Calculations on interstitial F in amorphous In-Ga oxide (In:Ga = 2:1) (mean over sites) with HSE06 + transition-state theory with r2SCAN prefactors (remark: a learned potential made the glass; not checked against measurements; a lower hop is often missed; one hop doesn't show how mobile it is; leaves out hops that are too fast for the theory, which lowers the mean) yield a log10 of the F jump frequency per second via the lowest-barrier path, q = -1, at 100 °C of -1.1, a log10 of the F jump frequency per second via the lowest-barrier path, q = -1, at 250 °C of 2.9 and a log10 of the F jump frequency per second via the lowest-barrier path, q = -1, at 400 °C of 5.1. With r2SCAN + transition-state theory, we obtain for an O vacancy occupied by a single H atom in amorphous In-Ga-Zn-O (In:Ga:Zn = 5:1:6) (site average) (remark: a learned potential made the glass; not checked against measurements; in r2SCAN it would probably ionise first at some sites) a log10(k/s⁻¹) for the lowest-barrier M–H → hydroxyl conversion at 100 °C, q = +1 of 0.1. With r2SCAN + transition-state theory, we obtain for interstitial O in amorphous InGaZnO4 (cooled at 3 K/ps) (mean over sites) (remark: a learned potential made the glass; not checked against measurements; it may sooner change its charge at most sites; a lower hop is often missed) a log₁₀ of the minimum-barrier O–O bond-hopping rate to another pair of O (per s), charge 0, at 100 °C of 0.7, a log₁₀ of the minimum-barrier O–O bond-hopping rate to another pair of O (per s), charge 0, at 250 °C of 4.3 and a log₁₀ of the minimum-barrier O–O bond-hopping rate to another pair of O (per s), charge 0, at 400 °C of 6.3. With HSE06 + transition-state theory with r2SCAN prefactors, we obtain for interstitial molecular O2 in amorphous gallium zinc oxide (Ga:Zn = 1:2) (averaged over sites neighbouring voids) (remark: a learned potential made the glass; not checked against measurements; it may sooner change its charge at most sites; a lower hop is often missed; one hop doesn't show how mobile it is) a lg of the lowest-barrier O2 hop rate in s⁻¹ at 100 °C and charge 0 of -9.0, a lg of the lowest-barrier O2 hop rate in s⁻¹ at 250 °C and charge 0 of -3.0 and a lg of the lowest-barrier O2 hop rate in s⁻¹ at 400 °C and charge 0 of 0.3.